reaction Hf(CH3NCH2)(N(CH3)2)3* → Hf(N(CH3)2)3* + CH3NCH2* on Si-terminated HfSi(210) (axes b < c < a) / optB88-vdW//rev-vdW-DF2 (remark: this method puts whole depositions too far uphill) / reaction energy (each species adsorbed separately): 0.00 eV
HfSiO4 [I41/amd], F on O's site next to P on Si's site, charge -1, spin 1/2, about C1 symmetry, nucleus: P with 3 O at 1.66 to 1.78 Å and 1 Si at 2.45 Å, part of the defect and with the most spin / DD-PBE0 on HSE06 geometries (remark: this charge is never the stable one) / net spin on the atom (in its Voronoi cell): 0.513 electrons
the reaction Ir(EtCp)(chd)* → Ir(cyclo[C(CHCH3)CHCHCHCH])(chd)* + H* on Ir(111) precovered with 5.6 CO per nm², 1.61 nm² cell, chd: 1,3-cyclohexadiene / harmonic transition-state theory on rev-vdW-DF2 (remark: this method missed its lab check on clean surfaces' barriers; any barrier to entering the layer is left out; may be too fast, as any rise to the separated fragments isn't counted) / log10 of the reaction probability per collision from the gas (300 °C, if the layer doesn't block it): -1.1
glassy GeSe, reaction Ge-Ge + HF → Ge-F + H-Ge of one molecule with one Ge-Ge bond, 3-bond average, typical sites / r2SCAN on r2SCAN+rVV10 geometries (remark: barely checked against measurements; a learned potential made the glass; probably about 0.2 eV too low, to judge by coupled cluster on molecules; many such bonds gave no path) / transition-state energy (relative to the free gas and the empty glass): 1.61 eV / activation barrier (from the molecule's lowest state beside the bond): 1.63 eV